{"formula": "clean GaN(10-10), with one Sc atom in the nearest like top site that isn't bonded to the site", "case": "reaction NH3(g) → NH2* + H* (dissociative adsorption; NH2 goes to the Ga atom and H to the N atom) at two bonded surface atoms (bare Ga and bare N), 1.32 nm² cell", "xc": "r2SCAN+rVV10", "remark": "the adsorbed state is at another site", "zero-point correction to the activation barrier (from the adsorbed state) [eV]": -0.15, "zero-point correction to the adsorption energy before reaction [eV]": 0.11}